Q: What does r2SCAN+DMFT at 600 K with no U on the anions give for Ni10Si2AsO16 [R-3m] (double counting: following, bands: r2scan, kelvin: 600, wavelength: 5000)?
A: The energy gap of the paramagnetic phase in the DMFT optical-response calculation is 0.0 eV, the reflectance at a wavelength of 5000 nm from dynamical mean-field theory is 63 %, the α(5000 nm) from DMFT is 10.7 per μm, the ratio of DMFT to DFT optical spectral weight up to 0.5 eV is 8 %, the α_sol (flat metal surface, DMFT) is 89 % and the daylight transmittance of a 10 nm film of the metal from dynamical mean-field theory is 93 %.

Task: estimate the r2SCAN+DMFT at 600 K with no U on the anions result for trigonal Li₈Ti₃TaN₈ [P3̄m1] (double counting: following, bands: r2scan, kelvin: 600, wavelength: 5000).
Answer: energy gap of the paramagnetic phase in the DMFT optical-response calculation 0.0 eV, reflectance at a wavelength of 5000 nm from dynamical mean-field theory 85 %, α(5000 nm) from DMFT 24.0 per μm, ratio of DMFT to DFT optical spectral weight up to 0.5 eV 92 %, DMFT solar absorptance of a flat surface 73 % and daylight transmittance of a 10 nm film of the metal from dynamical mean-field theory 71 %